DFT results

Within DFT-PBE, trigonal SnGe2SiO8 (P3) is found to have an electron effective mass m* of 0.55 m_e.